Simulation summary

crystal	functional	remark	result
Mn substituting for Hf in free-standing monolayer 1T-HfSe2	r²SCAN+rVV10	not checked against measurements	formation energy when neutral (from α-Mn and hcp Hf) 2.92 eV
h-BN (monolayer, free-standing), defect: H_N	r²SCAN+rVV10	depends on the cell's size; a lower bound, as the guest's own compounds aren't counted; not checked against measurements	defect formation energy in the neutral charge state, B-rich limit, H2 gas as the H reservoir 3.54 eV; defect formation energy in the neutral charge state, N-rich limit, H2 gas as the H reservoir 6.23 eV
substitutional V on the Mo site next to a vacancy of Se in a freestanding 2H-MoSe2 monolayer	rev-vdW-DF2	not checked against measurements	formation energy when neutral (from bcc V, bcc Mo and solid Se) 2.74 eV
isolated cesium adatom on an unsupported 2H-WS2 monolayer	rev-vdW-DF2	depends on the cell's size; not checked against measurements	formation enthalpy of the neutral defect with respect to bcc Cs -0.88 eV